DFT results

Formula & Symmetry & System & Theory & Energy of substitution [eV] \\
\hline
AgBi3O4Br2 & No. 38 & Sn_Bi defect (site 2 of 3), 1/9 substitution & r2SCAN & 0.5 \\